DFT (r2SCAN) run on NaCl-type zinc selenide, (001) plane strained biaxially by +1% finished: calculated band-gap energy = 0.00 eV [lab value: unstrained ZnSe (phase not stated): band gap 2.7 eV (300 K, direct; zincblende and wurtzite not distinguished)]
r2SCAN+rVV10 run on Sr₃Sc₂O₆ (space group #139), (001) plane strained biaxially by -1.2% finished: calculated band-gap energy = 2.92 eV